First-principles data

Zr3In2OF12 (R-3m) by DFT (r2SCAN) → computed least direct gap 3.45 eV
CdInPS (R3m) by r2SCAN+rVV10 → band centre from the valence band top (filled shells, P 3p) -2.15 eV, electrons per atom (filled shells, S 3p) 5.1, band centre from the valence band top (filled shells, S 3p) -2.73 eV
Na2AgPS4 (Pmn21) by DFT (r2SCAN) → computed least direct gap 2.31 eV
FeTlKBr5 (C2/c) by r2SCAN+U+rVV10 → mean Bader basin volume (K) 23.1 Å³, mean Bader basin volume (Tl) 35.1 Å³, mean Bader basin volume (Fe) 12.2 Å³, mean Bader basin volume (Br) 40.3 Å³
SrTl2P2O6 (C2/m) by DFT (r2SCAN) → computed least direct gap 4.03 eV, computed band gap with spin-orbit coupling 3.50 eV
SnIn4S8 (R3m) by DFT (r2SCAN) → mean electron mass 0.17 electron masses
AuRh5Ti2 (Pbam) by DFT (r2SCAN) → electrons per atom (filled shells, Ti 3d) 2.8, band centre from the Fermi level (filled shells, Ti 3d) -2.43 eV, electrons per atom (filled shells, Rh 4d) 8.2, band centre from the Fermi level (filled shells, Rh 4d) -2.80 eV, electrons per atom (filled shells, Au 5d) 9.5, band centre from the Fermi level (filled shells, Au 5d) -5.37 eV
Sn2HfCuS5 (Cmc2_1) by DFT (r2SCAN) → energy of formation -0.82 eV per atom